Calculated properties

Formula  Symmetry  Method  Enthalpy of formation [eV per atom]
Al<sub>6</sub>Pt<sub>3</sub>Nb<sub>2</sub>Ta  Cmmm, #65  GGA-PBEsol  -0.62